According to r2SCAN, Bi6SeO12 in R-3 (remark: without LO-TO splitting) has a highest-frequency Γ mode without LO–TO splitting of 667 cm^-1.
At the r2SCAN level, La3Si2O7Cl3 in P21 (remark: signs depend on the cell's orientation) shows an electronic contribution to the Pockels coefficient r41 of -0.14 pm/V, an electronic contribution to the Pockels coefficient r22 of 0.07 pm/V, an electronic contribution to the Pockels coefficient r32 of -0.08 pm/V, an electronic contribution to the Pockels coefficient r43 of -0.09 pm/V, an electronic contribution to the Pockels coefficient r63 of -0.14 pm/V and an electronic contribution to the Pockels coefficient r52 of -0.14 pm/V.
According to HSE06 + SOC, SnZnAsP in I212121 has an electrical conductivity per relaxation time σ/τ of the undoped material at 600 K of 4.8e-05 ×10¹⁸ per Ω m s and an electrical conductivity per relaxation time σ/τ of the undoped material at 900 K of 0.0037 ×10¹⁸ per Ω m s.
At the r2SCAN level, Nb2Cu3O8 in P-1 shows a cell volume per atom of 13 A^3/atom.